Calculated properties

crystal; symmetry; functional; remark; effective mass of electrons [m0]
trigonal SnGeCO6; P312, no. 149; GGA-PBEsol; -; 0.20
tetragonal GaHg2CuTe4; I-4, no. 82; HSE; -; 0.04
monoclinic BiTl2YSe2S2; P2/m, no. 10; r²SCAN; -; 0.20
Na4GaI3Cl2; Cm; GGA-PBEsol; doubtful; 0.70
cubic RuCaSrH6; F-43m, no. 216; TASK; -; 0.70
Na2AgBi; Cmcm; LDA; -; 0.13
monoclinic ScNaSTe; Cc, no. 9; r²SCAN; -; 0.75
orthorhombic Li2CsSb; Pmmn, no. 59; r²SCAN; -; 0.28
triclinic ordered SrAs0.25P2.75; P1, no. 1; TM; doubtful; 0.54
tetragonal W2ZnCaO8; I-4, no. 82; HISS; -; 0.97
monoclinic VMgO2; C2/m, no. 12; mBJ; -; 1.57
rhombohedral AlB4P3As2; R3m, no. 160; GFN1-xTB (tight binding); -; 0.44